1. (101)-oriented AgZr$_5$ surface (space group P4/mmm), d$_{slab}$ = 12.2 Å: MEAM (force field) surface energy 2.11 J/m2
2. RuCo2CuAl4 (space group I4/mmm), (100) surface, 7.9 Å film: GGA-PBEsol net magnetic moment 0.11 μB/atom
3. SnAl$_5$W$_2$Hf$_4$ (space group C2), middle impurity pair: mBEEF density of states within about 0.4 eV of the Fermi level 0.582 states/eV per atom
4. MoW$_3$S$_7$Te (space group P3m1): r2SCAN+D3(BJ) theoretical widest gap near the Fermi level 0.335 eV, theoretical gap between filled and empty levels 0.335 eV
5. Hf$_4$Se, thin (100)-oriented layer, film thickness ~8 Å: r²SCAN work function 3.16 eV
6. (100)-oriented NiTiAs surface (space group Pnma), d$_{slab}$ = 12.3 Å: r²SCAN surface energy 1.89 J/m2
7. ThP$_2$S$_6$ (space group P4$_2$/m): PBEsol0 (remark: doubtful: the step to a band edge, which was taken from another method's bands, may not hold here) theoretical widest gap near the Fermi level 4.332 eV, theoretical gap between filled and empty levels 4.332 eV
8. (100)-oriented NiCaGe surface (space group P4/nmm), d$_{slab}$ = 10.3 Å: r²SCAN density of states within about 0.2 eV of the Fermi level 0.765 states/eV per atom
9. Cr$_2$Ti$_2$CN$_3$ (space group R-3m): r²SCAN density of states within about 0.2 eV of the Fermi level 0.460 states/eV per atom, spin polarisation near the Fermi level 31.91 %, largest spin moment on one atom 2.351 μB
10. AgC$_4$N$_3$ (space group Ima2): HSE theoretical widest gap near the Fermi level 4.671 eV, theoretical gap between filled and empty levels 4.671 eV
11. Ra$_2$TeF$_2$ (space group I4/mmm), As-on-Te substitution, 1-in-5 replacement: r²SCAN (remark: doubtful) largest spin moment on one atom 0.679 μB
12. (11-20)-oriented AlAuNb$_4$C$_2$ surface (space group P-6m2), d$_{slab}$ = 4.7 Å: r²SCAN density of states within about 0.2 eV of the Fermi level 0.488 states/eV per atom
13. ScAgZrSe4 (space group Imma), N substituting for Se (next to 1 Ag, 2 Sc and 1 Zr), 1 in 32: HSE substitution energy 1.96 eV
14. Al$_2$GaBP$_4$ (space group Amm2), Pb-on-Al substitution, 1-in-8 replacement: PET-MAD-S 1.6 (machine-learned potential) substitution energy 2.36 eV
15. ZrTiSn (space group P31m), neutral Ti-on-Zr antisite, 27-atom cell: MVS density of states within about 0.4 eV of the Fermi level 0.643 states/eV per atom
16. BaSrAu3 (space group Amm2): LDA (remark: doubtful: it includes the strain energy of another functional's geometry) formation energy -0.57 eV/atom
17. SnPd$_2$Sr$_5$ (space group Fmmm), neutral Sn-on-Pd antisite defect, 32 atoms per supercell, pure elements as reference: HSE (remark: doubtful: it includes the strain energy of another functional's geometry) formation energy -0.04 eV
18. LuHOSe (space group P21/m), (010) surface, 7.8 Å film: MACE-MPA-0+D3(BJ) (machine-learned potential) surface energy 0.91 J/m2
19. BaSiF6 (space group Fm-3m), (110) surface, 15.1 Å film: HSE theoretical band gap 6.95 eV
20. Mg2CdZnTe4 (space group R3m), (11-20) surface, 6.7 Å film: GGA-PBEsol electron affinity 3.60 eV
21. (101)-oriented Ga$_2$TiZr$_2$ surface (space group P4/mbm), d$_{slab}$ = 11.6 Å: HSE density of states within about 0.2 eV of the Fermi level 0.433 states/eV per atom, spin polarisation near the Fermi level -2.15 %, largest spin moment on one atom 1.453 μB
22. (110)-oriented ZnRhHf$_2$ surface (space group P4/mmm), d$_{slab}$ = 9.3 Å: r²SCAN surface energy 1.77 J/m2
23. AuIr$_2$La$_3$Mg$_3$ (space group P31m), neutral vacant La site, 27-atom supercell: GGA-PBEsol mean outward shift of the defect site's first shell of neighbours -0.090 Å, largest shift of a host atom 0.649 Å
24. Al$_3$Ag$_4$ (space group R3): LDA volume 15.7 Å³/atom